First-principles data

Task: estimate the DFT (PBEsol) result for Ag₂AlBS₄ [#82] (under biaxial strain of -0.75% in the (001) plane).
Answer: volume 18 Å³/atom

Task: estimate the r2SCAN meta-GGA result for ordered Cd₀.₆Hg₀.₄S₀.₈Te₀.₂ [#44] (under biaxial strain of -1.5% in the (100) plane).
Answer: volume 27 Å³/atom

Q: What does AM05 give for RuCuGa₂ [#123]?
A: The formation energy is -0.2 eV/atom.

Task: estimate the HSE06 hybrid DFT result for BaPtZn [#194] ([11-20] axis strained uniaxially by +1%).
Answer: density of states within about 0.2 eV of the Fermi level 0.359 states/eV per atom, energy relative to the unstrained cell 0.504 meV/atom and uniaxial stress, positive in tension 0.634 GPa

Q: What does r²SCAN+D4 give for RbNaH2 [Amm2]?
A: The volume is 20 Å³/atom.

Q: What does DFT (PBEsol) give for RhCu₃ [#187]?
A: The elastic constant C13 is 117.8 GPa, the elastic constant C33 is 323.0 GPa, the elastic constant C44 is 54.00 GPa, the Drude plasma energy (mean over directions) is 7.035 eV, the Drude plasma energy (in the basal plane) is 7.504 eV and the Drude plasma energy (along c) is 5.989 eV.

Q: What does DFT (PBEsol) give for Ba₃Ag₂Cd₂As₄ [#164]?
A: The lowest optical phonon at the zone centre (negative if imaginary) is 33.42 cm⁻¹.

Q: What does r2SCAN meta-GGA give for AgBS₂ [#122] (under biaxial strain of -1% in the (001) plane)?
A: The energy relative to the unstrained cell is 1.158 meV/atom and the mean in-plane stress, positive in tension is -1.124 GPa.